DFT results

K₄H₄TeS₃ (space group P1) / optB86b-vdW (remark: doubtful: it includes the strain energy of another functional's geometry) / energy of formation -0.67 eV per atom
Cu4ZnAl (space group C2/m) / DFT-LDA (remark: doubtful: it includes the strain energy of another functional's geometry) / energy of formation -0.14 eV per atom
Co₄Ni₄AsP₃ (space group I4mm) / r2SCAN+rVV10 / energy of formation -0.41 eV per atom
Sb₄Se₄ICl₃ (space group Cm) / rVV10 / energy of formation -0.58 eV per atom
Cu₂CdSiTe₂S₂ (space group Fmm2) / HSE06 hybrid DFT / energy of formation -0.43 eV per atom
Lu₃ScS₃O₄ (space group Amm2) / DFT (PBEsol) / energy of formation -2.88 eV per atom
LiTiPdAl (space group F-43m) / PET-MAD-S 1.6+D3(BJ) (machine-learned potential) / energy of formation -0.58 eV per atom
AgMg₅ (space group P-62m) / MS2 (remark: doubtful: it includes the strain energy of another functional's geometry) / energy of formation -0.07 eV per atom
KCdSbBr6 (space group P312) / SCAN+rVV10 (remark: doubtful: it includes the strain energy of another functional's geometry) / energy of formation -1.23 eV per atom
HfNbO₄ (space group I4₁md) / DFT (PBEsol) (remark: doubtful: two programs disagree under PBEsol) / energy of formation -2.99 eV per atom
V₃Pd₆ZnCd₂ (space group Cmmm) / r2SCAN meta-GGA (remark: doubtful: the cells may be in different spin or electronic states, so their differences needn't come from the stated change) / energy of formation -0.32 eV per atom
In₂Ga₂As₃Sb (space group P3m1) / r2SCAN meta-GGA / energy of formation -0.30 eV per atom
Mg3AlGaSe6 (space group R3m) / DFT-LDA (remark: doubtful: it includes the strain energy of another functional's geometry) / energy of formation -0.89 eV per atom
Hf₂Zr₃Ga (space group P4/mmm) / r2SCAN meta-GGA / energy of formation -0.16 eV per atom
SrPt6B2 (space group P6/mmm) / DFT (PBEsol) / energy of formation -0.53 eV per atom
KYS2 (space group P-3m1) / DFT (PBEsol) / energy of formation -1.89 eV per atom
MgSc₂Zr (space group P4mm) / WC / energy of formation 0.01 eV per atom
Si₂Sb₂Te₅Se (space group P1) / r2SCAN+D3(BJ) / energy of formation -0.17 eV per atom
Sr2CaMg6N6 (space group P-31m) / PET-OMAD-S (machine-learned potential) / energy of formation -0.84 eV per atom
Ga₂SbTe₄ (space group I4/m) / GAM / energy of formation -0.13 eV per atom
ScAgSn₂ (space group P4/mmm) / r2SCAN+rVV10 (remark: doubtful: it includes the strain energy of another functional's geometry) / energy of formation -0.37 eV per atom
MgZn₃S₃Te (space group Amm2) / r2SCAN meta-GGA / energy of formation -1.02 eV per atom
Cs₂MgICl₃ (space group Immm) / HSE06 hybrid DFT / energy of formation -1.89 eV per atom
HfAuCu (space group P4/nmm) / TPSS / energy of formation -0.32 eV per atom
Mg₂GeSiAs₄ (space group I-4) / DFT-LDA / energy of formation -0.27 eV per atom
Rh₅CuAl₄ (space group P4/mmm) / PET-OMat-S (machine-learned potential) / energy of formation -0.88 eV per atom
VRu3 (space group P63/mmc) / WC (remark: doubtful: it includes the strain energy of another functional's geometry) / energy of formation -0.11 eV per atom
BeCdGeO₄ (space group I-4) / HSE06 hybrid DFT / energy of formation -1.94 eV per atom
YScZnIn (space group F-43m) / DFT-LDA (remark: doubtful: it includes the strain energy of another functional's geometry) / energy of formation -0.43 eV per atom
double perovskite LiBa₂ReO₆ / vdW-DF-cx / energy of formation -2.70 eV per atom
Nb₄MoN₅ (space group Amm2) / SCAN+rVV10 (remark: doubtful: it includes the strain energy of another functional's geometry) / energy of formation -1.24 eV per atom
Cd₃Zn₂S₅ (space group I-4m2) / DFT-LDA / energy of formation -0.76 eV per atom